First-principles data

[HISS] Sr2Mn2OS2F2 in I4/mmm: atomic volume = 17 A^3/atom
[HSE06+BSE] Ba3SrHf4O12 in Amm2: refractive index at 589 nm including excitonic effects = 2.164
[MACE-MPA-0 (machine-learned potential)] TiPdAu2 in Pmmn: Voigt–Reuss–Hill shear modulus = 52.65 GPa, VRH-averaged elastic modulus E = 142.6 GPa, ν_H = 0.354, longitudinal wave speed c_L in a polycrystal = 4.109 km/s, S-wave velocity of the polycrystalline material = 1.954 km/s, θ_D from elastic constants = 257.0 K
[r2SCAN meta-GGA] In6Al2N5As3 in Cm: average N-site bond length (4 nearest neighbors) = 2.149 Å
[SCAN+rVV10] ReVS3Te in P3m1: atomic volume = 20 A^3/atom
[r2SCAN meta-GGA] CaCu4In in F-43m: calculated density = 7.291 g cm⁻³, average nearest-neighbor distance ⟨d_NN⟩ = 2.680 Å, length of lattice vector a = 7.196 Å, average Ca-site bond length (16 nearest neighbors) = 3.018 Å
[PET-OMat-S (machine-learned potential)] AlIn3SbAs3 in Pm: lowest optical phonon frequency at Γ (imaginary shown as negative) = 24.57 cm-1
[B3PW91] BaTiF6 (barium hexafluorotitanate) in R-3m, under uniaxial strain of +2.4% in the [11-20] direction: theoretical minimum vertical band gap = 6.974 eV
[DFT (PBEsol)] MgTi2C in R-3m: atomic volume = 15 A^3/atom
[DFT (PBEsol)] LaScPS in R3m: electrical resistivity at 300 K = 16 μΩ-cm
[DFT-LDA] NaGaGeSe4 in I-4: atomic volume = 26 A^3/atom
[HSE06 hybrid DFT] Ga3SbNAs3 in Amm2: heat of formation = 0.1 eV atom⁻¹